DFT results

* Na4FeO3 (space group Cc, no. 9), uniaxial strain ∥ [001]: +2%, transverse dimensions constant: DFT (PBEsol) CBM effective mass 0.44 m₀
* ordered Hf0.75Ti0.25O2 (space group P-43m, no. 215): MS2 CBM effective mass 2.19 m₀